Calculated properties

r2SCAN+rVV10 gives monoclinic C₄H₁₆I₄N₂O₂Pb (P2₁/c, #14) an energy above hull of 86 meV/atom, a cohesive energy of 3.65 eV/atom, a density of 3.52 g/cm³ and a formation energy with spin-orbit coupling of -0.451 eV/atom.

r2SCAN gives triclinic FeCo₇Ni₄ (P-1, #2) a net magnetic moment of 1.58 μB/atom.

r2SCAN predicts that Sn5As4Se (C2/m) has a nearest neighbours (Sn–As) of 2.86 Å and a nearest neighbours (Sn–Se) of 2.96 Å.

r2SCAN predicts that orthorhombic Sr₂PtZn₃ (Fmmm, #69) has a permittivity at 633 nm (ε1) of -11 and a permittivity at 633 nm (ε2) of 9.7.

r2SCAN+rVV10 gives orthorhombic Ni(IO₃)₂·2H₂O (Pbca, #61) a net magnetic moment of 0.00 μB/atom.

r2SCAN predicts that monoclinic Y₃Pt₄Zn₂ (C2/m, #12) has a plasma frequency of 3.87 eV, a rms Fermi velocity of 4.62 ×10⁵ m/s, a resistivity times mean free path of 16.5 ×10⁻¹⁶ Ω m², a lowest plasma frequency of 3.23 eV, a highest plasma frequency of 4.49 eV and a resistivity times mean free path along best axis of 12.4 ×10⁻¹⁶ Ω m².

r2SCAN+rVV10 gives C10H5ClF2N2OS (P-1) an electrons per atom (filled shells, F 2p) of 5.2 and a band centre from the valence band top (filled shells, F 2p) of -6.32 eV.

r2SCAN+rVV10 gives rhombohedral Rb₃Cu₃As₂ (R-3m, #166) an electron mass (in the ab plane) of 0.41 m_e and an electron mass (along c) of 0.53 m_e.

r2SCAN gives tetragonal BiO₂ (I4₁/amd, #141) a nearest neighbours (Bi–O) of 2.22 Å.

r2SCAN predicts that tetragonal Ta₂Pd₉Au (P4/mmm, #123) has a states at Fermi level with spin-orbit coupling of 0.20 per eV per atom.

r2SCAN predicts that the 237Np Mössbauer spectrum of Tl2YNpO6 (Fm-3m) has an isomer shift against NpAl2 (Np) of -83 mm/s and a quadrupole coupling (Np) of 0.00 mm/s.

r2SCAN+rVV10 predicts that trigonal Bi₃AuSe₂ (P-3m1, #164) has a states at Fermi level with spin-orbit coupling of 0.52 per eV per atom.